Calculations on monoclinic Cd3Sn3Se5Te (C2/m, #12) with HSEsol yield a calculated Eg of 0.00 eV.

Calculations on orthorhombic PbCl2F3I (Cmce, #64) (0.5 GPa) with rVV10 yield a calculated Eg of 0.00 eV.

Calculations on Ir3Pt4 (Imm2) (on the lattice of Ir3Co4) with hybrid DFT (HSE06) yield a calculated Eg of 0.00 eV.

Calculations on trigonal SnSiO4 (P312, #149) with AM05 yield a calculated Eg of 2.08 eV.

With GW (G₀W₀@r2SCAN), we obtain for γ-indium monoselenide (R3m, #160) (biaxial ε∥ = -1.2%, (10-10) plane) a calculated Eg of 1.38 eV. In the lab, unstrained InSe (rhombohedral, R3m) shows a band gap of 1.32 eV (indirect).

With HSE06+D3(BJ), we obtain for trigonal Hf3PtS8 (P-3m1, #164) a calculated Eg of 1.54 eV.

With DFT-PBEsol, we obtain for tetragonal Fe2PtAlC (P4/mmm, #123) a calculated Eg of 0.00 eV.

Calculations on triclinic NaC9H7O7 (P-1, #2) (-1.5% uniaxial deformation along [001]) with hybrid DFT (HSE06) yield a calculated Eg of 4.38 eV.

Calculations on InGa5Al2As8 (C2) with DSH yield a calculated Eg of 1.64 eV.

Calculations on trigonal Ba2MnO3 (P-3m1, #164) (8 GPa) with hybrid DFT (HSE06) (remark: doubtful: two programs disagree under PBEsol) yield a calculated Eg of 2.29 eV.

With rVV10, we obtain for C12F8N4S2 (C2/m) (at 1.5 GPa) a calculated Eg of 0.27 eV.

Calculations on monoclinic MgHg3S4 (C2/m, #12) (with the lattice vectors of MgHg3Se4) with hybrid DFT (HSE06) yield a calculated Eg of 1.51 eV.

With hybrid DFT (HSE06), we obtain for hexagonal AuCoO2 (P63/mmc, #194) (-2.25% uniaxial deformation along [0001]) a calculated Eg of 1.36 eV.

Calculations on Be4OsGe (F-43m) with hybrid DFT (HSE06) yield a calculated Eg of 0.00 eV.

Calculations on AlB2-type zirconium diboride (-1% uniaxial deformation along [1-100]) with DFT (r2SCAN) yield a calculated Eg of 0.00 eV.

With r2SCAN+rVV10, we obtain for hexagonal RuCo5 (P-62m, #189) a calculated Eg of 0.00 eV.